DFT results

r2SCAN meta-GGA run on Al2InSc2 (P4/mbm) finished: absorption cross section per unit volume of a small sphere in water from 400 to 700 nm = 13 μm²/μm³, absorption cross section per unit volume of a small sphere in water from 700 to 1350 nm = 4.3 μm²/μm³
r2SCAN+rVV10 run on BiCaBa (I4/mmm) finished: worst-axis ρ0λ = 650 ×10⁻¹⁶ Ω m²